Calculated properties

crystal; symmetry; case; method; remark; result
Sc6ZnTe2; P-62m; (10-10) surface, 13.3 Å film; hybrid DFT (HSE06); -; average DOS within approximately ±0.2 eV of the Fermi level 0.689 states/eV per atom
L12 Ir3Nb; -; substitutional Sn on the Ir site (Sn_{Ir}), on 1 of 24 sublattice sites; SevenNet-0 (machine-learned potential); -; substitution energy E_sub 1.1 eV
IrPd3Pt4(100) slab; I4/mmm, no. 139; 9.7 Å thick layer; DFT (r2SCAN); -; γ_surf 2.1 J/m^2
Al2InY5; Fmmm, no. 69; neutral Y vacancy (V_{Y}) (9-fold site), 32-atom host supercell, chemical potentials taken from the elemental phases; DFT (r2SCAN); -; formation energy 2.5 eV
AgBaF6(11-20) slab; R-3m, no. 166; 3.8 Å thick layer; v2-sregTM; -; workfunction 7.5 eV
BaAg2Bi2; P-1; -; DFT (r2SCAN); -; "lattice constant a 4.897 Å; b-axis lattice constant 4.957 Å; unit cell dimension c 12.12 Å"
Nb5RhTa4(110) slab; P4/mmm, no. 123; 9.2 Å thick layer; r2SCAN+rVV10; -; workfunction 4.7 eV
Pd3As2; Ibam; (010) surface, 20.5 Å film; MGGAC; -; average DOS within approximately ±0.2 eV of the Fermi level 0.339 states/eV per atom
LaRh2Zn3; P6/mmm, no. 191; neutral La-on-Rh antisite defect (La_{Rh}), calculated in a cell of 36 atoms; DFT (r2SCAN); -; "mean outward NN displacement Δr around the defect 0.225 Å; maximum atomic displacement in the host lattice 0.227 Å"
CaIrPtSi2; P4/nmm, no. 129; -; r2SCAN+SOC; -; average DOS within approximately ±0.2 eV of the Fermi level 0.362 states/eV per atom
Pt2Sn(100) slab; I4/mmm, no. 139; 7.8 Å thick layer; r2SCAN+SOC; -; workfunction 4.8 eV
AlFeMgO4; Imma, no. 74; substitutional Cl on the O site (Cl_{O}) (next to 2 Al, 1 Fe and 1 Mg), on 1 of 16 sublattice sites; PBEsol+SOC; doubtful; "net μ_spin per cell 0.032 Bohr magnetons; maximum local spin moment 3.891 Bohr magnetons; maximum on-site orbital magnetic moment (absolute value) 0.038 Bohr magnetons"
Al3Ti4; -; film, in (0001) orientation,, ~11 Å thick; DFT (PBEsol); -; "lattice constant a 7.582 Å; mean nearest-neighbor separation 2.713 Å; out-of-plane distance between the outermost atoms 9.053 Å"
HfSc4Y; Amm2, no. 38; -; SevenNet-l3i5 (machine-learned potential); -; volume per atom 25 Å³ per atom
Ta2Se; P4/nmm; B substituting for Se, 1 in 8; hybrid DFT (HSE06); doubtful: it includes the strain energy of another functional's geometry; substitution energy E_sub 1.3 eV
21R-carborundum; R3m, no. 160; substitutional S on the C site (S_{C}) (site 6 of 7), dopant: S, 4.76%; DFT (PBEsol); doubtful: the cell isn't fully relaxed; "net μ_spin per cell 0.202 Bohr magnetons; maximum local spin moment 0.006 Bohr magnetons"
Cs2PbBr4; C2/m; (100) surface, 18.7 Å film; r2SCAN+D3(BJ); doubtful: it includes the strain energy of another functional's geometry; γ_surf 0.2 J/m^2
AgCuNiSn(10-10) slab; R-3m, no. 166; 3.8 Å thick layer; DFT (PBEsol); -; γ_surf 1.3 J/m^2
F6SrVZn; P312, no. 149; -; DFT (PBEsol); -; effective mass of electrons 0.56 m₀
Pd3In; Pmmn; Zn substituting for In, 1 in 8; hybrid DFT (HSE06); -; average DOS within approximately ±0.4 eV of the Fermi level 0.288 states/eV per atom
Ba2MgSr(110) slab; P4/mmm, no. 123; 18.3 Å thick layer; DFT (LDA); -; calculated VBM–CBM gap 0.0 eV
Cu4Pt; -; film, in (001) orientation,, around 7 angstroms thick, outermost copper swapped out for cobalt; hybrid DFT (HSE06); -; "average DOS within approximately ±0.2 eV of the Fermi level 0.266 states/eV per atom; spin polarization P close to the Fermi level -23.70 %; maximum local spin moment 2.434 Bohr magnetons"
In3MgRh4; I4/mmm, no. 139; neutral Mg-on-In antisite defect (Mg_{In}) (site 1 of 2), 32-atom host supercell, chemical potentials taken from the elemental phases; MACE-MPA-0 (machine-learned potential); -; formation energy 0.0 eV
TiV2; Fd-3m; neutral Ti vacancy, 24-atom cell, Ti-rich; WC; doubtful: it includes the strain energy of another functional's geometry; formation energy 3.2 eV